{"formula": "Ba3Zr2O7", "sg": "I4/mmm", "case": "Ba on Zr's site", "xc": "HSE06", "transition level (0/2−) above Ev [eV]": 1.62, "transition level (0/2−) below Ec [eV]": 3.07}
{"formula": "tetragonal Ag2AlBS4", "sg": "I-4, tetragonal", "case": "(101) slab, terminated by Ag over S and, on the other side, terminated by S over B", "xc": "r2SCAN", "mean specific surface energy [J m-2]": 0.37, "azimuthally averaged mean surface stress (tensile > 0) [N/m]": 0.3}
{"formula": "γ-Ca2SiO4", "sg": "Pnma", "case": "Li on Ca's site, site 4a at 0 0 0", "xc": "r2SCAN with HSE06 band edges", "remark": "further charges may be stable", "acceptor level (0/−) above Ev [eV]": 1.75, "acceptor level (0/−) below Ec [eV]": 4.18}
{"formula": "cinnabar (mercury sulfide)", "case": "neutral sulfur monovacancy, sulfur-rich environment", "xc": "r2SCAN+rVV10", "E_f (unrelaxed) [eV]": 2.57, "change in total magnetic moment [μB]": 0.0}
{"formula": "cubic Tb3Cu3Sb4", "sg": "I-43d, cubic", "case": "(211) slab, terminated by Sb over Tb, from the bulk band edges", "xc": "HSE06", "remark": "4f levels left out", "VBM depth below vacuum [eV]": 4.3}
{"formula": "monoclinic C4H4BrCsN2O3", "sg": "P21/c, monoclinic", "case": "(100) slab, terminated by Br over CsO, from the bulk band edges", "xc": "r2SCAN+rVV10", "electron affinity (EA) [eV]": 2.6}
{"formula": "arsenopyrite-type RuSbTe", "sg": "P21/c", "case": "(100) surface, ending in Te over Ru, from the bulk band edges", "xc": "r2SCAN", "VBM depth below vacuum [eV]": 5.4}
{"formula": "Ni7Pt", "sg": "Fm-3m", "case": "Ni and Pt on each other's sites, charge: 0", "xc": "r2SCAN", "E_f (close antisite pair) [eV]": 0.01}